| formula | space group | case | functional | remark | absolute Seebeck coefficient S(T = 300 K) at doping level N = 1e+20 cm⁻³ [μV/K] | absolute Seebeck coefficient S(T = 300 K) at doping level N = 1e+21 cm⁻³ [μV/K] |
|---|---|---|---|---|---|---|
| NpNa5O6 | C2/m | CB electrons | HSE06+SOC | The electrons are so heavy that they may hop rather than move in bands, which the calculation assumes | -418 | -213 |